Q: What does r2SCAN+rVV10 give for the reaction AlCl3* + NH3(g) → AlCl3(NH3)* at a top Al atom (originally bonded to 3 O) on uncovered amorphous Al$_2$O$_3$ surface (1.11 nm^2 surface supercell) (remark: not checked against measurements; a state may be metastable; one patch of a glass that a learned potential made)?
A: The reaction energy of the ligand's uptake is -0.96 eV.

Q: What does ωB97M-V/C-PCM//B3LYP-D4 give for neutral Si–O bond hydrolysis in Si(OH)$_2$F–OSi(OH)$_3$ (SiO$_2$ cluster model) in water (4 additional explicit water molecules, pure water, associative pathway, not the lowest one found) (remark: this method missed its lab check)?
A: The Gibbs free energy barrier at 25 °C (largest rise from the reactants or any preceding minimum) is 62.9 kJ/mol.

Task: estimate the HSE06 result for the N-Hf pair (N$_\text{O}$–Hf$_\text{Si}$) in alpha-quartz silicon dioxide (charge +1, spin 1, about C1 symmetry, nucleus: Si with 3 O at 1.59 to 1.60 Å and 1 N at 1.81 Å, 1.81 Å from the atom with the most spin) (remark: the isotropic part lacks core polarization).
Answer: eigenvalue of A(²⁹Si) closest to zero 27.0 MHz, intermediate-magnitude principal value of the ²⁹Si hyperfine tensor 29.4 MHz and silicon-29 hyperfine interaction along the principal axis of strongest coupling 29.9 MHz

Task: estimate the HISS result for substitutional Cl on the O site in amorphous In-Zn-O (In:Zn = 2:1) (remark: a learned potential made the glass; not checked against measurements; the sites that gave a value needn't be typical; some of the neutral vacancies are shallow in r2SCAN, and may ionise in a larger cell).
Answer: standard deviation over sites of the Fermi level, counted upwards from the conduction band minimum, at which the ion takes two electrons and parts into a neutral O vacancy and a distant ion (charge +1) 0.20 eV